Simulation summary

Compound, Symmetry, Case, Functional, (2+/+) level relative to the valence band maximum [eV], (2+/+) level's depth below the conduction band minimum [eV], (+/0) level relative to the valence band maximum [eV], (+/0) level's depth below the conduction band minimum [eV], (0/-) level relative to the valence band maximum [eV], (0/-) level's depth below the conduction band minimum [eV]
NaBS2, #167, "antisite B on the S sublattice (B_S), crystallographic site 18e, x/a = 0.88, y/b = 0, z/c = 0.25", DD-RSH-CAM, 1.10, 3.55, 1.47, 3.18, 2.51, 2.14